{"formula": "B_Si–H complex near the SiO2/Si(001) interface (model 2)", "case": "8.0 Å on the silicon side of interface no. 1", "xc": "HSE06", "remark": "one site in one model; this method missed its lab check", "Fermi contact coupling of 29Si at the atom carrying the most spin, charge state -1 [MHz]": -115.5}
{"formula": "near-interface Si vacancy in Al2O3/Si(001)", "case": "1.8 Å into the Si from interface 2, the lower (001) face of Si against Al2O3, at a site bonded to 4 Si", "xc": "HSE06", "remark": "one site in one model; the carrier is trapped on other atoms nearby; this method missed its lab check", "Fermi contact coupling of 29Si at the atom carrying the most spin, charge state -1 [MHz]": -240.2}